When CH$_3$ on Ru(0001) in the presence of 5.9 nm⁻² of preadsorbed CH$_3$ (1.02 nm² cell) is calculated with rev-vdW-DF2, the shortest adsorbate-to-substrate C–Ru bond distance is 2.16 Å and the intramolecular C–H bond length of the adsorbed species is 1.10 Å.